[PBEsol] A15 Mo3Ir: formation energy per atom = -0.10 eV atom⁻¹
[PBEsol] KTlBr2 in P-3m1: compression modulus = 18 GPa
[PBEsol] Mn2FePtZn4 in Pmmm: theoretical energy band gap = 0.00 eV
[WC] GeS, atomically thin sheet: theoretical energy band gap = 1.70 eV
[WC] Mo2N (molybdenum nitride) in I4_1/amd, (001) biaxial strain, ε = -1.5%: average DOS within approximately ±0.2 eV of the Fermi level = 0.659 states/eV per atom
[PET-OMat-S (machine-learned potential)] Pt2Ni2SiGe3 in Pm, [010] axis strained by +3.6%, remaining dimensions unchanged: energy relative to the unstrained structure = 9.516 meV per atom, tension-positive uniaxial stress = 5.495 GPa
[PBE] Ti4TeS3 in P-6m2: average DOS within approximately ±0.2 eV of the Fermi level = 0.626 states/eV per atom
[PBEsol] SnSe2 (tin selenide), atomically thin sheet: mean nearest-neighbour distance = 2.707 angstrom, vertical distance between the top and bottom atoms = 3.174 angstrom, unit-cell edge length a = 3.798 angstrom, average distance from the Sn site to its 6 nearest neighbors = 2.707 angstrom
[PBE] Ru4SiPd in P-6m2: net magnetization = 0.29 μB per atom
[r2SCAN] intermetallic AlCu in Pmmn, (010) biaxial strain, ε = +3.6% (remark: doubtful): energy relative to the unstrained structure = 14.64 meV per atom
[PET-OMat-S (machine-learned potential)] intermetallic Au4InBi in P-6m2: volume = 21.4 Å3/atom
[r2SCAN] sulvanite Cu3NbS4 in P-43m: mean clamped-ion dielectric constant = 6.314, static refractive index n(0) averaged over directions = 2.513, optical birefringence (extraordinary minus ordinary) = 0.000
[PBEsol] LuVAg in Fmm2: formation energy per atom = 0.20 eV atom⁻¹
[SevenNet-0 (machine-learned potential)] SnGe2SiO8 in C2: minimum optical phonon frequency ω_min at the Γ point (imaginary modes negative) = 67.76 cm-1
[PBEsol] PdNi3Ge2Si2 in Pm: average DOS within approximately ±0.2 eV of the Fermi level = 0.313 states/eV per atom
[HSE06] LiScAs2O7 in C2: theoretical min. direct gap = 5.428 eV
[PBEsol] GeSi3C4 in P3m1, -1.5% uniaxial strain along [0001]: volume = 10.6 Å3/atom
[PBE0] ZrSi2N4 in Pm, +2% uniaxial strain along [100], other dimensions held: theoretical min. direct gap = 4.125 eV
[PBEsol] ScCu2InO4 in P-3m1, -1% biaxial strain in the (0001) plane: out-of-plane strain ε_⊥ for the (0001) orientation = 0.603 %
[PBEsol] AuInSnO4 (gold indium tin oxide) in Pmc2_1 (remark: doubtful): average DOS within approximately ±0.4 eV of the Fermi level = 0.072 states/eV per atom
[r2SCAN] TaSbSe5 in I4mm: volume = 47.5 Å3/atom
[SCAN] ScGaN2 (scandium gallium nitride) in R-3m (remark: doubtful: it includes the strain energy of another functional's geometry): formation energy per atom = -1.15 eV atom⁻¹
[PET-OMat-S (machine-learned potential)] PtCo3Si4 (platinum cobalt silicide) in P4mm (remark: without LO-TO splitting): maximum zone-center phonon frequency (no LO-TO splitting) = 396 cm-1
[r2SCAN+rVV10] TiSSe, atomically thin sheet: workfunction = 5.60 eV